Calculated properties

compound	symmetry	case	method	remark	top zone-centre optical mode [cm-1]
Pt6Cu2Zn	Fmmm, #69	-	PBEsol	without LO-TO splitting	231
MgSc2Se2S2	C2	-	PBEsol	without LO-TO splitting	347
In2TeSe	P3m1, #156	-	rev-vdW-DF2	without LO-TO splitting	203
Ba4Mg8SnBiAs6	I-42m, #121	-	PET-OMat-S (machine-learned potential)	without LO-TO splitting	257
FeIrNi6	P4/mmm, #123	-	PBEsol	without LO-TO splitting	271
MgNi2B2	I4/mmm	-	HSE12s	without LO-TO splitting	730
Au2HgGeS4	I-42m, #121	-	PET-OMAD-S+D3(BJ) (machine-learned potential)	without LO-TO splitting	344
Sr4SbAsBr2	P21/m, #11	-	PET-OMat-S (machine-learned potential)	without LO-TO splitting	168
V12Cu3Ni	I4/mmm, #139	-	MACE-MPA-0 (machine-learned potential)	without LO-TO splitting	272
C11H12FIN4O3	P1, #1	at 1 GPa	rVV10	without LO-TO splitting	3536
Ag8CuIn3	P3m1	-	PBEsol	without LO-TO splitting	211
W2RuNi	P4/mmm, #123	-	PBEsol	without LO-TO splitting	240
Pt5Al3	Cmmm, #65	-	EAM (force field)	doubtful: it relaxed to a cell whose proportions differ from the given one's by over 8%; without LO-TO splitting	299
In3B2N5	C2/m	-	PET-OMAD-S (machine-learned potential)	without LO-TO splitting	935
Rh2CoBi	I4/mmm	-	SevenNet-l3i5 (machine-learned potential)	without LO-TO splitting	164
C4H7I2NS2	Cc, #9	+2.4% uniaxial strain along [010], other dimensions held	r2SCAN	without LO-TO splitting	3154
SnGe2O6	P-31m, #162	-	MACE-MPA-0 (machine-learned potential)	without LO-TO splitting	689
perovskite-type Mn4C	-	-	r2SCAN	doubtful; without LO-TO splitting	623
IrNi3SiGe	P-6m2, #187	-	PET-OMat-S (machine-learned potential)	without LO-TO splitting	305
Cd2Hg3ZnS6	Cm	-	Stillinger-Weber (force field)	without LO-TO splitting	418
NiAg3	P63/mmc, #194	-	SevenNet-l3i5 (machine-learned potential)	without LO-TO splitting	213
Ni6Al5Ge	Cmmm	-	PET-OMat-S (machine-learned potential)	without LO-TO splitting	348
CdMgO2	I-42d, #122	-	SevenNet-0 (machine-learned potential)	without LO-TO splitting	507
B3AlSb3As	Pmm2, #25	-	PET-OMat-S (machine-learned potential)	without LO-TO splitting	590
CaScPd2As2	P-3m1, #164	-	PET-OMat-S (machine-learned potential)	without LO-TO splitting	232
WMoS3Se	-	free-standing 2D crystal, +2% uniaxial strain in its plane, at right angles to a shortest lattice vector	GFN1-xTB (tight binding)	without LO-TO splitting	415
Sr3CoBi2O9	P-3m1, #164	-	PBEsol	without LO-TO splitting	593
YIrFeB2	I-4m2, #119	-	HSE06	without LO-TO splitting	718
V4TaIr5	P4/mmm	-	MACE-MPA-0 (machine-learned potential)	without LO-TO splitting	271
Zr2PbP	P63/mmc, #194	-	PET-OMat-S (machine-learned potential)	without LO-TO splitting	381
La2Rh3Hg	R-3m, #166	-	PET-MAD-S 1.6 (machine-learned potential)	without LO-TO splitting	231
TaNb2C	Cmmm	-	r2SCAN	without LO-TO splitting	752